- surface-fluorinated monoclinic HfO$_2$(001) bearing 7.6 bridging fluorine atoms per square nanometer, B atom (bonded to 3 F, and to O of the surface) of intact adsorbed BF3, coverage 0.95 × 10¹⁴ cm⁻²: r2SCAN ΔSCF on r2SCAN+rVV10 geometries (remark: its lab check passed, but had no case like this; one of several forms of this termination; the surface is metastable, as it has a lower form) binding energy E$_b$ of the boron 1s level with respect to the vacuum level of the surface without adsorbates (calibrated to one measured line) 200.20 eV